Calculated properties

r2SCAN gives tellurium substituting for selenium (next to 4 Ca) in orthorhombic BaCa₂MgSe₄ (Cmcm, #63) (1-in-16 replacement) a substitution energy of 0.67 eV.

r2SCAN+SOC gives beryllium substituting for tin in A15 Ta₃Sn (1-in-8 replacement) a substitution energy of 1.36 eV.

BEEF-vdW gives zinc substituting for germanium in tetragonal SrCo₂GeP (I4mm, #107) (1-in-5 replacement) (remark: doubtful: it includes the strain energy of another functional's geometry) a substitution energy of 0.66 eV.

LDA gives sulfur substituting for carbon (next to 4 Si) in trigonal ordered Ge₀.₅Si₂.₅C (P3m1, #156) (1-in-8 replacement) (remark: doubtful: it includes the strain energy of another functional's geometry) a substitution energy of -0.94 eV.

PET-OMat-S (machine-learned potential) gives antimony substituting for germanium in orthorhombic LaZn₂GaGe (Cmme, #67) (1-in-6 replacement) a substitution energy of 0.41 eV.

r2SCAN+rVV10 gives silver substituting for iron (site 2 of 5) in rhombohedral Fe₅Co₂Ni (R3m, #160) (1-in-20 replacement) (remark: doubtful: it includes the strain energy of another functional's geometry) a substitution energy of 1.10 eV.

HSE06 gives sulfur substituting for tellurium (site 1 of 2) in rhombohedral CsLaTe₂ (R3m, #160) (1-in-14 replacement) (remark: doubtful: it includes the strain energy of another functional's geometry) a substitution energy of -0.57 eV.

HSE06+D3(BJ) predicts that bismuth substituting for tantalum in trigonal HfZrTaSe₆ (P3m1, #156) (1-in-4 replacement) (remark: doubtful: it includes the strain energy of another functional's geometry) has a substitution energy of 1.57 eV.

SCAN predicts that silicon substituting for phosphorus (next to 3 Al and 1 In) in triclinic InAl₃P₂As₂ (P1, #1) (1-in-12 replacement) (remark: doubtful: it includes the strain energy of another functional's geometry) has a substitution energy of 2.35 eV.

PET-OMat-S (machine-learned potential) gives germanium substituting for molybdenum in WC-type molybdenum monocarbide (1-in-18 replacement) a substitution energy of 4.54 eV.

SG4 predicts that tin substituting for antimony (5-fold site) in orthorhombic Sr₂Rh₄BiSb₃ (C222, #21) (1-in-9 replacement) (remark: doubtful: it includes the strain energy of another functional's geometry) has a substitution energy of 0.27 eV.

PBEsol predicts that phosphorus substituting for sulfur (next to 2 Co, 1 Cr and 1 Mg) in orthorhombic MgCoCrS₄ (Imma, #74) (1-in-16 replacement) has a substitution energy of 1.48 eV.

PBEsol predicts that vanadium substituting for tantalum in orthorhombic TaIrSi (Pnma, #62) (1-in-8 replacement) has a substitution energy of 0.57 eV.

SOGGA11 predicts that Sb substituting for Ir in Ba4IrO6 (R-3c) (1 in 4) (remark: doubtful: it includes the strain energy of another functional's geometry) has a substitution energy of -3.29 eV.

MACE-MPA-0 (machine-learned potential) predicts that C substituting for O (site 3 of 4) in YInO3 (P63cm) (1 in 18) has a substitution energy of 8.45 eV.

HSE06 predicts that selenium substituting for sulfur (site 2 of 6) in monoclinic KP₂BiS₆ (P2₁, #4) (1-in-24 replacement) has a substitution energy of 0.27 eV.

PBEsol predicts that indium substituting for zinc (8-fold site) in rhombohedral Ca₄Zn₃Sn (R3̄m, #166) (1-in-12 replacement) has a substitution energy of -0.74 eV.

MS2 predicts that phosphorus substituting for carbon in hexagonal Nb₄AuSiC₂ (P6̄m2, #187) (1-in-8 replacement) (remark: doubtful: it includes the strain energy of another functional's geometry) has a substitution energy of 0.99 eV.

LDA predicts that silicon substituting for nitrogen in rhombohedral KNCO (R3m, #160) (1-in-16 replacement) (remark: doubtful: it includes the strain energy of another functional's geometry) has a substitution energy of 4.77 eV.

LDA gives phosphorus substituting for nitrogen (site 1 of 4) in monoclinic ordered In₀.₂₅Al₀.₇₅N (P2₁, #4) (1-in-16 replacement) (remark: doubtful: it includes the strain energy of another functional's geometry) a substitution energy of 3.77 eV.

r2SCAN predicts that platinum substituting for palladium in cubic RuPdP (F4̄3m, #216) (1-in-8 replacement) has a substitution energy of -0.04 eV.

r2SCAN predicts that Ru substituting for Ir in Ba2Ir3O9 (I23) (1 in 6) (remark: doubtful) has a substitution energy of -0.67 eV.

PBEsol gives zirconium substituting for zinc in wurtzite zinc selenide (1-in-24 replacement) (remark: doubtful: it includes the strain energy of another functional's geometry) a substitution energy of 1.16 eV.

SCAN+rVV10 gives Ni substituting for Pd in MgPt5Pd2 (C2/m) (1 in 8) (remark: doubtful: it includes the strain energy of another functional's geometry) a substitution energy of 0.24 eV.

LDA predicts that molybdenum substituting for tungsten in hexagonal TaWSe₄ (P6̄m2, #187) (1-in-4 replacement) (remark: doubtful: it includes the strain energy of another functional's geometry) has a substitution energy of -0.48 eV.

r2SCAN predicts that sulfur substituting for phosphorus (4-fold site) in orthorhombic Sr₂MnPt₇P₃ (F222, #22) (1-in-6 replacement) has a substitution energy of -0.07 eV.

vdW-DF gives arsenic substituting for tellurium (site 1 of 2) in triclinic Pt₄S₃Se₃Te₂ (P1, #1) (1-in-4 replacement) (remark: doubtful: it includes the strain energy of another functional's geometry) a substitution energy of 0.48 eV.

r2SCAN predicts that Pb substituting for Nb in Nb2C (P-3m1) (1 in 18) has a substitution energy of 3.77 eV.

MACE-MPA-0 (machine-learned potential) predicts that Sn substituting for Mg in MgMn2Rh3 (P4/mmm) (1 in 4) has a substitution energy of -0.47 eV.

vdW-DF2 predicts that thallium substituting for tin in monoclinic La₅Sn₂O₁₂ (C2/m, #12) (1-in-4 replacement) (remark: doubtful: it includes the strain energy of another functional's geometry) has a substitution energy of 4.61 eV.

HSE06 gives vanadium substituting for tantalum in tetragonal TaW₂Mo₃ (P4/mmm, #123) (1-in-4 replacement) a substitution energy of 0.33 eV.

AM05 predicts that scandium substituting for calcium in trigonal Ca₃AuSn₃Ge₂ (P31m, #157) (1-in-9 replacement) (remark: doubtful: it includes the strain energy of another functional's geometry) has a substitution energy of 0.47 eV.